CCSD(T)//ωB97X-D3(BJ) gives gaseous ZnCl2(PH3) (name: dichloro(phosphine)zinc) (remark: not checked against measurements; DFT may falsely share the charge between the ion's pieces) an adiabatic IP (cation fragments into a weakly bound complex) of 9.64 eV.